Calculated properties

r2SCAN run on vanadium trialuminide (VAl₃) (I4/mmm), D022 structure, shear on the (010) plane in the [100] direction, remaining stresses relaxed to zero finished: distance between the Al-Al neighbours that the load stretches most (at 0% shear strain) = 2.646 Å, distance between the Al-Al neighbours that the load stretches most (at 1.4% shear strain) = 2.665 Å, distance between the Al-Al neighbours that the load stretches most (at 3.5% shear strain) = 2.695 Å, distance between the Al-Al neighbours that the load stretches most (at 7% shear strain) = 2.749 Å, distance between the Al-Al neighbours that the load stretches most (at 10.5% shear strain) = 2.808 Å, distance between the Al-Al neighbours that the load stretches most (at 14% shear strain) = 2.871 Å